DFT results

According to r2SCAN, an O atom (bonded to 2 In and 1 Ga; 3.16 Å from the defect) at an O vacancy holding two H (charge +2; as one H on metal and a hydroxyl; the missing O was bonded to 1 In, 1 Ga and 1 Zn; nearest metals Zn at 1.9 Å, Ga at 2.0 Å, In at 2.5 Å, Ga at 2.7 Å and Ga at 3.1 Å) in amorphous InGaZnO4 (remark: such values missed their lab check; a learned potential made the glass) has a quadrupole coupling C_Q of ¹⁷O of 5.53 MHz and a field-gradient asymmetry η of 0.41.